Computed values

N12 predicts that the Hf-Ti-Nb-Pb compound HfTiNbPb (P4mm) has a computed E_gap of 0.00 eV.
rVV10 predicts that Mo2TiVSe8 (Pmm2) has an electronic DOS in a window of about ±0.4 eV centered on the Fermi energy of 0.604 states/eV per atom, a spin polarization near the Fermi level of -5.86 % and a maximum atom-resolved spin moment of 0.543 Bohr magnetons.
r2SCAN predicts that the Cr-Ir compound CrIr3 (Pm-3m) (+1.5% shear deformation between [110] and [001]) has a computed E_gap of 0.00 eV.
PBEsol gives the Mn-Fe-Hf-Ga compound MnFeHfGa2 (I-4m2) a cell volume per atom of 14.7 A^3/atom.